Simulation summary

1. zinc rhodium fluoride ZnRhF6 (R-3, No. 148), +0.8% (0001) biaxial strain: HISS total magnetic moment per atom 0.12 μ_B/atom
2. calcium niobium oxide Ca2Nb2O7 (C2/m, No. 12): hybrid DFT (HSE06) calculated electronic band gap 5.71 eV; vs observed: Ca2Nb2O7 (phase not stated): band gap = 4.3 eV (powder)